Formula; Space group; Method; Remark; Result
Ba2 Cr1 O6 Pd1; P-3m1; r2SCAN shifted to the HSE06 gap; -; "refractive index at 589 nm (E ⊥ c) 2.16; refractive index n in the crystallographic c direction at λ = 589 nm 2.58"
Mo1 Nb1 Ru1 V1; P4mm; DFT (r2SCAN); -; "ε2 at 0.5 eV excluding the intraband (Drude) term 82; ε2 at 0.75 eV excluding the intraband (Drude) term 53; ε2 at 1 eV excluding the intraband (Drude) term 56; ε2 at 1.25 eV excluding the intraband (Drude) term 81; ε2 at 1.5 eV excluding the intraband (Drude) term 50; ε2 at 2 eV excluding the intraband (Drude) term 35"
Cu1 Ga2 Gd3 Mg3; P-62m; DFT (r2SCAN); -; ΔEf -0.43 eV atom⁻¹
Ir1 La1 Ru1 Si2; I-4m2; DFT (r2SCAN); -; "Drude plasma energy ħΩ_p 4.26 eV; root-mean-square Fermi velocity 5.13 ×10⁵ m/s; ρλ 15.6 ×10⁻¹⁶ Ω m²; minimum plasma energy ħω_p 3.37 eV; max. plasma freq. 5.62 eV; ρ × λ (best axis) 9.34 ×10⁻¹⁶ Ω m²"
Co1 Ir1 Ni2; P2/m; DFT (r2SCAN); -; "nearest-neighbour bond length d(Co–Ir) 2.54 Å; dNN(Ni–Ni) 2.54 Å"
Ga3 Nb1 Ru4; Pmmm; DFT (r2SCAN); -; "principal component of the electric field gradient at the niobium site 3.56 ×10²¹ V/m²; Nb quadrupolar asymmetry parameter ηQ 0.23; magnitude of CQ(Nb) 27.5 MHz; highest Nb NQR frequency 4.57 MHz"
TiPtZn; P63/mmc; DFT (r2SCAN); -; net magnetization 0.00 μB/atom
LiTl2Os3O12; R-3m; DFT (r2SCAN); -; D(EF) with spin-orbit interaction 0.17 per eV per atom
La2TeI2; R-3m; r2SCAN+rVV10; metallic, and in good metals electrons carry most of the heat; "ratio of bulk modulus to shear modulus 2.55; speed of longitudinal sound waves 2.45 km s⁻¹; shear wave velocity 1.24 km s⁻¹; vm 1.39 km s⁻¹; Debye temperature (ΘD) 123 K; κL,min 0.24 W/mK"
Ba1 O4 Pt1 Sr1; I4mm; DFT (r2SCAN); -; D(EF) with spin-orbit interaction 0.10 per eV per atom
C12H10Cl2N4Zn; C2/c; r2SCAN+rVV10; -; "energy above the convex hull 210 meV per atom; cohesive energy Ec 4.96 eV atom⁻¹; mass density 1.76 g/cc"
Ag1 I8 Na3 Tl4; R-3m; r2SCAN+rVV10; -; average volume per atom 36.3 Å³/atom